the polar Pca2₁ phase of Hf0.5Zr0.5O2 with 6.25 cat.% Sr and compensating vacancies on 3.12% of O sites ((111) film, biaxial strain ε = -2%, one quasi-random cation arrangement in a Hf15Zr15Sr2O62 cell) was studied in DFT (LDA) (remark: not checked against measurements), where its tr(ε^S)/3 (static, relative) equals 25.5, its κ along the surface normal of the film (static, fixed strain) equals 28.3, its mean electronic dielectric constant equals 5.20, its static relative permittivity ε_r along the long axis a at constant strain equals 21.7, its clamped static relative permittivity along b equals 23.5 and its static relative permittivity ε_r along the polar c-axis at constant strain equals 31.4.
Within DFT-PBEsol, the polar Pca2₁ phase of ZrO2 with 3.12 cat.% Ba and compensating vacancies on 1.56% of O sites ((001) film, biaxial strain ε = -2%, one quasi-random cation arrangement in a Zr31BaO63 cell) (remark: not checked against measurements) is found to have a tr(ε^S)/3 (static, relative) of 24.9, a κ along the surface normal of the film (static, fixed strain) of 27.8, a mean electronic dielectric constant of 5.50, a static relative permittivity ε_r along the long axis a at constant strain of 21.5, a clamped static relative permittivity along b of 25.5 and a static relative permittivity ε_r along the polar c-axis at constant strain of 27.8.
perovskite CaTiO3 with 1 Ta for Ti and 1 N for O in 8 formula units (lowest arrangement found, stress-free, space group P1, pseudocubic axes a ≤ b ≤ c, single domain at 0 K and fixed strain) was studied in DFT-PBEsol (remark: the same calculation in r2SCAN+rVV10 missed its lab check; functionals disagree on how polar it is; the cell is polar, so this may be a frozen ferroelectric's response; r2SCAN+rVV10 overestimates undoped CaTiO3's permittivity), where its ⟨ε_s⟩ equals 221, its a-axis static dielectric constant equals 204, its b-axis static dielectric constant equals 310 and its static permittivity parallel to the c axis equals 149.
Within DFT-r2SCAN, tetragonal (P42/nmc) Hf0.5Zr0.5O2 doped with 37.5 at.% Ti (cation basis) (no applied stress, one SQS realization with cell contents Ti12Hf10Zr10O64) (remark: the same calculation in r2SCAN+rVV10 missed its lab check; the tetragonal cell is distorted, and is tetragonal only on average) is found to have a tr(ε^S)/3 (static, relative) of 46.5, a smallest principal value of ε_r^S (static) of 21.1, an intermediate principal component of the static permittivity tensor (clamped) of 47.7 and a largest principal static ε_r at constant strain of 70.7.
Within DFT-r2SCAN, carbon-doped ZrO2, monoclinic P21/c polymorph, 6.25% cation-site doping (no applied stress, one SQS realization with cell contents Zr30C2O64) is found to have a tr(ε^S)/3 (static, relative) of 18.9, a smallest principal value of ε_r^S (static) of 16.5, an intermediate principal component of the static permittivity tensor (clamped) of 19.7 and a largest principal static ε_r at constant strain of 20.4.
Within DFT-HSE06, tetragonal (P42/nmc) Hf0.5Zr0.5O2 with Lu on 3.12% of the cation sites and Ta on 3.12% of the cation sites (stress-free, one quasi-random Hf15Zr15LuTaO64 cell) (remark: the same calculation in r2SCAN+rVV10 missed its lab check; functionals disagree widely) is found to have a tr(ε^S)/3 (static, relative) of 71.4, a smallest principal value of ε_r^S (static) of 18.5, an intermediate principal component of the static permittivity tensor (clamped) of 92.2 and a largest principal static ε_r at constant strain of 103.4.
ZrO2:Ga (6.25 cat%) in the monoclinic P21/c phase with compensating V_O on 1.56% of sites (in-plane lattice fixed to the polar phase's (001) plane at -3% biaxial strain, most stable orientation of this phase, one Zr30Ga2O63 special quasirandom structure) was studied in r2SCAN+rVV10 (remark: not checked against measurements), where its tr(ε^S)/3 (static, relative) equals 18.7, its out-of-plane static permittivity at fixed strain, long axis along the film normal and twofold axis in plane equals 16.2, its mean electronic dielectric constant equals 4.86, its smallest principal value of ε_r^S (static) equals 15.8, its intermediate principal component of the static permittivity tensor (clamped) equals 19.4 and its largest principal static ε_r at constant strain equals 20.9.
Within DFT (LDA), m-phase HfO2 (P21/c) containing scandium at 12.5% and niobium at 12.5% of all cations (no applied stress, one SQS realization with cell contents Hf24Sc4Nb4O64) is found to have a tr(ε^S)/3 (static, relative) of 19.1, a smallest principal value of ε_r^S (static) of 15.4, an intermediate principal component of the static permittivity tensor (clamped) of 19.9 and a largest principal static ε_r at constant strain of 22.0.
Within DFT (LDA), In,Ta-codoped polar orthorhombic ZrO2 (Pca2₁) with 3.12% In and 3.12% Ta on the cation sites (no applied stress, one SQS realization with cell contents Zr30InTaO64) is found to have a tr(ε^S)/3 (static, relative) of 24.6, a static relative permittivity ε_r along the long axis a at constant strain of 21.4, a clamped static relative permittivity along b of 26.9 and a static relative permittivity ε_r along the polar c-axis at constant strain of 25.5.
Gd,Si-codoped polar orthorhombic (Pca2_1) ZrO2 with Gd on 6.25% and Si on 3.12% of the cation sites and compensating vacancies on 1.56% of the O sites (no applied stress, one SQS realization with cell contents Zr29Gd2SiO63) was studied in DFT (LDA), where its tr(ε^S)/3 (static, relative) equals 27.5, its static relative permittivity ε_r along the long axis a at constant strain equals 21.7, its clamped static relative permittivity along b equals 27.8 and its static relative permittivity ε_r along the polar c-axis at constant strain equals 32.9.
the polar Pca2₁ phase of Hf0.25Zr0.75O2 with 6.25 cat.% Sc and compensating vacancies on 1.56% of O sites (no applied stress, one SQS realization with cell contents Zr23Hf7Sc2O63) was studied in DFT-PBEsol, where its tr(ε^S)/3 (static, relative) equals 25.2, its static relative permittivity ε_r along the long axis a at constant strain equals 21.8, its clamped static relative permittivity along b equals 26.9 and its static relative permittivity ε_r along the polar c-axis at constant strain equals 26.8.
Within r2SCAN+rVV10, Al,Ge-codoped polar orthorhombic (Pca2_1) Hf0.5Zr0.5O2 with Al on 12.5% and Ge on 6.25% of the cation sites and compensating vacancies on 3.12% of the O sites (no applied stress, one SQS realization with cell contents Hf13Zr13Al4Ge2O62) (remark: the polar phase is strongly distorted) is found to have a tr(ε^S)/3 (static, relative) of 22.9, a static relative permittivity ε_r along the long axis a at constant strain of 19.3, a clamped static relative permittivity along b of 23.3 and a static relative permittivity ε_r along the polar c-axis at constant strain of 26.1.
ZrO2 (Pca2₁) (σ = 0) was studied in DFT-r2SCAN, where its tr(ε^S)/3 (static, relative) equals 25.8, its static relative permittivity ε_r along the long axis a at constant strain equals 21.9, its clamped static relative permittivity along b equals 28.1 and its static relative permittivity ε_r along the polar c-axis at constant strain equals 27.6.
Within r2SCAN+rVV10, the polar Pca2₁ phase of ZrO2 with 18.8 cat.% Gd and compensating vacancies on 4.69% of O sites (no applied stress, one SQS realization with cell contents Zr26Gd6O61) (remark: the polar phase is strongly distorted; a more distorted form of the stress-free polar phase is lower) is found to have a tr(ε^S)/3 (static, relative) of 28.5, a static relative permittivity ε_r along the long axis a at constant strain of 25.1, a clamped static relative permittivity along b of 26.5 and a static relative permittivity ε_r along the polar c-axis at constant strain of 33.8.
Within r2SCAN+rVV10, m-HfO2 (P21/c) (lattice-matched to the polar phase's (101) plane under +2% biaxial strain, in its own preferred orientation by energy) (remark: not checked against measurements) is found to have a tr(ε^S)/3 (static, relative) of 17.6, a static permittivity normal to the film (at fixed strain, with its long axis at about 45° to the film's normal, its twofold axis in the film's plane and the normal within its obtuse angle) of 19.8, a mean electronic dielectric constant of 4.72, a smallest principal value of ε_r^S (static) of 15.3, an intermediate principal component of the static permittivity tensor (clamped) of 17.3 and a largest principal static ε_r at constant strain of 20.1.
Within r2SCAN+rVV10, ferroelectric Pca21-phase HfO2 with uncompensated V_O (3.12% of O sites) ((111)-oriented film, 0% biaxial strain, Hf32O62 supercell) (remark: not checked against measurements) is found to have a tr(ε^S)/3 (static, relative) of 21.2, a κ along the surface normal of the film (static, fixed strain) of 21.1, a mean electronic dielectric constant of 5.08, a static relative permittivity ε_r along the long axis a at constant strain of 19.1, a clamped static relative permittivity along b of 23.0 and a static relative permittivity ε_r along the polar c-axis at constant strain of 21.5.